(11-20)-oriented hexagonal YZrB4 surface (space group P6/mmm), 6.4 Å thick | HSE06 | vacuum work function 3.50 eV
cubic K2MnI6 (space group Fm-3m) | HSE06 | largest local magnetic moment (spin contribution) 4.032 μ_B
Nb5Al (space group Cmmm), (010) surface, 20.4 Å film | r²SCAN | vacuum work function 4.80 eV
monoclinic Zn2WCu12 (space group C2/m) | PBEsol | net magnetization 0.03 μB/atom